1. a shorted capacitor of polar (Pca21) ZrO2 (111) between Ru(0001) electrodes, 6 cation planes thick, hcp Ru strained to fit the film, abrupt single-domain model, polarization counted from cubic fluorite, with 1/2 O removed and 1/2 N added for each outermost cation at its top interface, polarized toward the top interface, at the interface that the polarization points toward: r2SCAN+rVV10 (remark: not checked against measurements) areal number density of film Zr to electrode Ru contacts 37.2 per nm², minimum distance between Zr in the film and Ru in the electrode 2.68 Å, average length of interfacial contacts between Zr atoms of the film and Ru atoms of the electrode 3.28 Å